Calculated properties

According to scalar-relativistic MP2, the Ga–In pair (neutral atoms, isolated) (pair energy minus the sum of the isolated-atom energies, lowest state found) (remark: not checked against measurements) has an interaction energy ΔE_int at 2.4 Å of -0.999 eV.
At the r2SCAN+rVV10 level, In(acac)3 adsorbed on amorphous InGaZnO4 with 6.9 OH per nm² (associative (non-dissociative) adsorption at 0.43 nm⁻²) (remark: partly dissociated, with a bond stretched by over 18%; one small patch, and a learned potential made the glass; the surface is metastable, as it has a lower form; a bond of the surface opens) shows a min. d(In–O), adsorbate In to surface O of 2.08 Å, a min. d(O–Ga), adsorbate O to surface Ga of 1.90 Å, an O-H(surf)···O hydrogen bond length (shortest, H···O) of 1.69 Å, a largest Δr(In–O) upon adsorption of 0.595 Å, a largest Δr(C–O) upon adsorption of 0.036 Å and a maximum adsorption-induced C–C bond length change of -0.020 Å.
According to RPBE//rev-vdW-DF2, the reaction Ru(C6H6)(chd)* → Ru(C6H6)* + chd* on Ru(0001) precovered with 7.5 H per nm² (1.59 nm² cell, chd: 1,3-cyclohexadiene) (remark: only an estimate, as no saddle converged; the reactant is unbound in this method, so this means little) has a reaction barrier measured from the adsorbed reactant of 3.41 eV.
According to optB88-vdW//rev-vdW-DF2, the reaction NH* → H* + N* on Al/Ni-terminated NiAl(110) precovered with 10.7 O per nm² (surface cell area 0.94 nm²) (remark: the same calculation in rev-vdW-DF2 missed its lab check on clean surfaces' barriers; the surface itself rearranges; the layer rearranges into a higher form than its reference, and a lower one may exist) has a reaction barrier measured from the adsorbed reactant of 1.26 eV.
According to PBE0-D3(BJ)//ωB97X-D3(BJ), gaseous PtOF2 (name: difluorooxoplatinum) (remark: not checked against measurements) has an IP_vert of 11.47 eV, an adiabatic ionisation potential (AIP) of 10.86 eV, a vertical first electron affinity of 3.21 eV, an EA (adiabatic) of 3.72 eV and an E(neutral) − E(anion) at the anion's equilibrium geometry of 4.06 eV.
At the B2GP-PLYP-D3(BJ)//ωB97X-D3(BJ) level, the gas-phase electron-impact dissociative ionization Al(SH)2 + e⁻ → SH⁺ + Al(SH) + 2e⁻ (remark: not checked against measurements) shows a minimum energy thermochemically required for the reaction at 0 K of 12.58 eV.
At the DD-r2SCAN level, interstitial N in alpha-quartz SiO2 (P3221) (in its lowest form at each charge) (remark: not checked against measurements) shows a defect relaxation volume for q = 0 of 11.9 Å³.
According to HSE06, a C–H defect pair (C_O–H_i) in beta-gallium(III) oxide (charge 0, spin 1/2, on the O site with 3 Ga at a mean 1.91 Å, about Cs symmetry, nucleus: Ga with 5 O at 1.94 to 2.08 Å and 1 C at 2.09 Å, 2.09 Å from the atom with the most spin, mean of 2 alike) (remark: this charge is never the stable one; the isotropic part lacks core polarization) has a ⁶⁹Ga principal hyperfine coupling constant (smallest in magnitude) of 164 MHz, a ⁶⁹Ga A-tensor eigenvalue of intermediate magnitude of 165 MHz and a principal value of A(⁶⁹Ga) with the greatest magnitude of 242 MHz.